DFT results

| crystal | system | functional | remark | charge state stable throughout the band gap of In0.5Ga0.5As [e] |
|---|---|---|---|---|
| near-interface Ga dangling bond with three As back-bonds at Al2O3/In0.5Ga0.5As(110) | in In0.5Ga0.5As, 0.8 Å from interface 2 (lower (110) face of In0.5Ga0.5As, against Al2O3) | HSE06 | one site in one model; shallow levels aren't counted | 1 |